First-principles data

Formula	Symmetry	Method	Result
Fr2KGa9 intermetallic	I-4m2, No. 119	r2SCAN	E_form -0.19 eV atom⁻¹
La3Mg2Zn7 intermetallic	R-3m, No. 166	r2SCAN	EFG V_zz (Mg) -0.47 ×10²¹ V/m²; Mg-site field-gradient asymmetry parameter 0.00; absolute value of eQV_zz/h at the magnesium nucleus 2.26 MHz; highest zero-field quadrupole resonance frequency of the Mg nuclei 0.677 MHz
Rb2TiBr4F2	I4/mmm	r²SCAN+rVV10	energy offset between the first and second valence bands 0.27 eV
Ti6GaAl intermetallic	P-6m2, No. 187	r2SCAN	lightness in the CIE L*a*b* color space 80; a* (CIELAB colour) 1; yellowness (b*) 2; CIELAB chroma 2
cesium potassium neptunium fluoride (CsKNpF6)	P-31c, No. 163	r²SCAN+U	EFG V_zz (Cs) 1.86 ×10²¹ V/m²; Cs-site field-gradient asymmetry parameter 0.00; absolute value of eQV_zz/h at the cesium nucleus 0.154 MHz; highest zero-field quadrupole resonance frequency of the Cs nuclei 0.033 MHz; EFG V_zz (K) 1.55 ×10²¹ V/m²; K-site field-gradient asymmetry parameter 0.00
CaLa2Mg	P4mm	r2SCAN	mean atomic volume 35.6 Å^3/atom
CrNi2Ir2 intermetallic	Immm, No. 71	r2SCAN	maximum local spin magnetic moment μ_spin within a sphere 2.20 μB
LaPt4Zn6 intermetallic	P-6m2, No. 187	r2SCAN	reflectance at a wavelength of 450 nm 56 %; reflectance at a wavelength of 550 nm 67 %; reflectance at a wavelength of 633 nm 70 %; reflectance at a wavelength of 650 nm 70 %